Computed values

We ran rev-vdW-DF2//r²SCAN+rVV10 on the reaction RuO4 → RuO4* (with its Ru=O added across a bond of the surface's Si, which opens) on SiO2 (amorphous, Si-CH3 surface density 4.1/nm²) (surface cell area 1.45 nm²) (remark: r2SCAN+rVV10 missed its lab check on barriers; a lower, reacted state exists; may include the release of crowding strain; one patch of a glass that a learned potential made; the slab may have a lower form) and found that its activation barrier (from the adsorbed state) is 1.80 eV.
When the reaction Si3H8(g) → Si2H5* + SiH3* (dissociative adsorption) at two neighbouring rebonded atoms at a step's foot (bare Si and bare Si) on otherwise H-covered Si(001)-2×1 with rebonded SB steps (4.73 nm² cell) is calculated with HSE06-D3(BJ)//r²SCAN+rVV10 (remark: r2SCAN+rVV10 missed its lab check on barriers; a barrierless path may exist), the activation barrier (from the adsorbed state) is 0.20 eV, the transition-state energy (relative to the separated reactants) is -0.61 eV, the reverse barrier is 2.50 eV and the overall barrier (largest rise from any state to a later one) is 0.20 eV.